Calculated properties

Task: estimate the r2SCAN on r2SCAN+rVV10 geometries result for one NO molecule in densified SiO$_{2}$ glass (at one cell's bottleneck, in a ring of 8 Si and 8 O atoms, centred 1.93 Å from the nearest atom of the undisturbed glass, closest contact O to O 2.39 Å) (remark: not checked against measurements; the glass is a bond-switching model; the search can miss sites where the gas takes an electron or reacts).
Answer: barrier to permeation (highest point of the easiest path through the glass, relative to the free gas) 1.18 eV and barrier to diffusion (highest point of the easiest path through the glass, relative to the lowest site) 1.28 eV

Task: estimate the rev-vdW-DF2 on r2SCAN+rVV10 geometries result for one NO molecule in hydrogenated a-C containing 36 atom % H (C$_{96}$H$_{54}$ supercell) (at one cell's bottleneck, in a ring of 26 C atoms, centred 1.38 Å from the nearest atom of the undisturbed glass, closest contact N to H 1.56 Å) (remark: not checked against measurements; the glass is a bond-switching model; the search can miss sites where the gas takes an electron or reacts; the barrier is only a lower bound for its path).
Answer: barrier to permeation (highest point of the easiest path through the glass, relative to the free gas) 1.56 eV and barrier to diffusion (highest point of the easiest path through the glass, relative to the lowest site) 1.93 eV

Q: What does r2SCAN on r2SCAN+rVV10 geometries give for one HCl molecule in porous organosilicate glass (SiCOH) with two methyl groups to three Si (modelled as Si27C18O45H54) (at one cell's bottleneck, centred 3.18 Å from the nearest atom of the undisturbed glass, closest contact H to H 2.12 Å) (remark: not checked against measurements; the glass is a bond-switching model; the top is approximate, as no saddle converged)?
A: The barrier to permeation (highest point of the easiest path through the glass, relative to the free gas) is -0.09 eV and the barrier to diffusion (highest point of the easiest path through the glass, relative to the lowest site) is 0.17 eV.

Q: What does r2SCAN+rVV10 give for one NH3 molecule in H$_{12}$Si$_{108}$ model of a-Si:H with 10% H (at one cell's bottleneck, in a ring of 12 Si atoms, centred 2.25 Å from the nearest atom of the undisturbed glass, closest contact H to H 1.79 Å) (remark: not checked against measurements; a learned potential made the glass; bonds of the glass change; for the intact gas, which may also react with the glass; another electronic state may be lower; a lower path may be missing)?
A: The barrier to permeation (highest point of the easiest path through the glass, relative to the free gas) is 2.62 eV and the zero-point correction to the barrier to permeation is 0.08 eV.